DFT results

## wurtzite-type ZnO containing Zr at 4.17% of cation sites and charge-balancing cation vacancies at 4.17% of cation sites, stress-free, one quasi-random Zn44Zr2O48 cell
DFT-LDA results
remark: the same calculation in r2SCAN+rVV10 missed its lab check
ε∞,⊥: 4.85
ε∞,∥: 4.92

## wurtzite Zn0.67Mg0.33O with Ge on 4.17% of the cation sites and compensating vacancies on 4.17% of the cation sites, stress-free, one quasi-random Zn28Mg16Ge2O48 cell
DFT (r2SCAN) results
remark: the same calculation in r2SCAN+rVV10 missed its lab check
ε∞,⊥: 3.55
ε∞,∥: 3.61

## wurtzite-type Zn0.67Mg0.33O containing Si at 2.08% of cation sites and charge-balancing cation vacancies at 2.08% of cation sites, stress-free, one quasi-random Zn30Mg16SiO48 cell
DFT-LDA results
remark: the same calculation in r2SCAN+rVV10 missed its lab check
ε∞,⊥: 3.96
ε∞,∥: 4.04

## wurtzite-type Zn0.67Mg0.33O containing Ti at 4.17% of cation sites and charge-balancing cation vacancies at 4.17% of cation sites, stress-free, one quasi-random Zn28Mg16Ti2O48 cell
r2SCAN+rVV10 results
remark: this method missed its lab check; the cell is held, and may deform if free
ε∞,⊥: 3.62
ε∞,∥: 3.74

## wurtzite Zn0.67Mg0.33O with Na on 8.33% of the cation sites and compensating vacancies on 4.17% of the O sites, stress-free, one quasi-random Zn28Mg16Na4O46 cell
DFT (PBEsol) results
remark: the same calculation in r2SCAN+rVV10 missed its lab check
ε∞,⊥: 4.00
ε∞,∥: 4.08